Computed values

compound & space group & system & functional & volume [Å³ per atom] \\
\hline
TiZrO$_4$ & Cmmm & (001)-plane biaxial strain: +2% & PBE & 12.2 \\
NiPdPtFe & Pmmm & -1% uniaxial deformation along [001] & EAM (force field) & 12.9 \\